a single Ni adatom at a close-packed step of fcc Co(100); r²SCAN+rVV10; adatom energy at the step bottom relative to the terrace: -0.652 eV